Computed values

BaCaCu2Si2 (P-3m1), Si_Cu^{0} center, 24-atom cell, from the pure elements by optB86b-vdW (remark: doubtful: it includes the strain energy of another functional's geometry) → energy of formation -0.94 eV
Fe4Pt3Pd (P4/mmm), neutral Pd-on-Fe antisite, 32-atom cell, from the pure elements by PET-OMat-S (machine-learned potential) → energy of formation 0.14 eV
W2IrCo (P4/mmm), V_Ir^{0} center, 32-atom cell, from the pure elements by DFT-r2SCAN → energy of formation 4.10 eV
Hf2Ti6C5 (Cm), V_Ti^{0} center (site 3 of 4), 26-atom cell, from the pure elements by optPBE-vdW (remark: doubtful: it includes the strain energy of another functional's geometry) → energy of formation 5.68 eV